formula, symmetry, functional, remark, ρ_calc [g cm⁻³]
Sc₂Cr₂Si₂C, C2/m, DFT-r2SCAN, -, 4.29
Ni₂Pd, Fd3̄m, DFT-r2SCAN, -, 10.2
V₇Ga, I4/mmm, DFT-r2SCAN, -, 6.47
AgAu₂Zn₅, I4/mmm, DFT-r2SCAN, elastically unstable, 11.3
Ce₃AmZr₄O₁₄, R3̄m, r²SCAN+U, -, 6.73
CaSbS₂F, P4/nmm, r²SCAN+rVV10, -, 4.03
La₂C, R3̄m, r²SCAN+rVV10, -, 5.80
Sr2NiPt3Sn4, P-4m2, DFT-r2SCAN, -, 9.47